Calculated properties

Crystal & Space group & Functional & Result \\
\hline
KCu$_3$Te$_2$ & C2/m, no. 12 & r2SCAN meta-GGA & Bader volume averaged over K sites 22.2 Å^3; Bader volume averaged over Cu sites 14.4 Å^3; Bader volume averaged over Te sites 37.9 Å^3 \\
Mg$_8$PdIn$_2$ & I4/mmm, no. 139 & r2SCAN meta-GGA & DOS(E$_F$) 0.31 per eV per atom \\
Li2HgCdI6 & R3 & r2SCAN+rVV10 & principal EFG component V$_{zz}$ at the Cd site 6.44 ×10²¹ V/m²; electric field gradient asymmetry η at the cadmium nucleus 0.00 \\
Ti2Ni2Pd2InAl & P-4m2 & r2SCAN meta-GGA & NN Pd–Al separation 2.59 Å; NN Ti–Ni separation 2.59 Å; NN Ti–Pd separation 2.59 Å; NN Ni–In separation 2.74 Å \\
K$_2$NaFeCl$_6$ & Fm$\bar{3}$m, no. 225 & r2SCAN+U+rVV10 & NN Fe–Cl separation 2.38 Å; NN Na–Cl separation 2.64 Å; NN K–Cl separation 3.55 Å \\
CoIr$_6$Zn & C2/m, no. 12 & r2SCAN meta-GGA & magnitude of the Co spin magnetic moment with spin-orbit coupling 1.98 Bohr magnetons \\
AgMnO$_2$ & Cmcm, no. 63 & r2SCAN+U & principal EFG component V$_{zz}$ at the Ag site -18.1 ×10²¹ V/m²; electric field gradient asymmetry η at the silver nucleus 0.01; principal EFG component V$_{zz}$ at the Mn site 2.67 ×10²¹ V/m²; electric field gradient asymmetry η at the manganese nucleus 0.25; absolute value of eQV_zz/h at the manganese nucleus 21.3 MHz; highest NQR transition frequency for Mn 6.31 MHz \\
Hf6IrAl2 & P-62m & r2SCAN meta-GGA & average interband dielectric loss factor ε″ over the 800–2500 nm band 28 \\
BaSrPdSi$_3$ & Fmmm, no. 69 & r2SCAN meta-GGA & average QTAIM charge of Ba 1.22 e; average QTAIM charge of Sr 1.42 e; average QTAIM charge of Pd -1.04 e; average QTAIM charge of Si -0.53 e \\
SrLaAgTe2S & Cmcm & r2SCAN+rVV10 & NN Ag–S separation 2.63 Å; NN Ag–Te separation 2.79 Å; NN La–S separation 2.95 Å; NN Sr–S separation 3.09 Å \\
BaGeTeO6 & P312 & r2SCAN meta-GGA & in-plane (ab) electron effective mass 0.46 m_0; effective mass of electrons along the crystallographic c axis 0.68 m_0 \\
ScMgGe$_2$ & P4/mmm, no. 123 & r2SCAN meta-GGA & DOS(E$_F$) 0.48 per eV per atom \\
Cr$_5$Os & P4/mmm, no. 123 & r2SCAN meta-GGA & interband imaginary permittivity ε″ at 3 eV 32; interband imaginary permittivity ε″ at 5 eV 13 \\
Cu$_2$SnTe$_3$ & Imm2, no. 44 & r2SCAN+rVV10 & C11 88.0 GPa; C12 27.9 GPa; C13 46.9 GPa; C22 93.8 GPa; C23 42.8 GPa; C33 73.4 GPa \\
Fe$_3$SnV$_2$(PO$_4$)$_6$ & P1, no. 1 & r2SCAN+U & 3d-projected local density of states at the Fermi level per eV per iron atom 0.060; 5s-projected local density of states at the Fermi level per eV per tin atom 0.00; 5p-projected local density of states at the Fermi level per eV per tin atom 0.005; 3d-projected local density of states at the Fermi level per eV per vanadium atom 3.81; 3p-projected local density of states at the Fermi level per eV per phosphorus atom 0.007; 2p-projected local density of states at the Fermi level per eV per oxygen atom 0.037 \\
C24H24I2S2Si2 & P-1 & r2SCAN+rVV10 & computed E$_{gap}$ 1.26 eV \\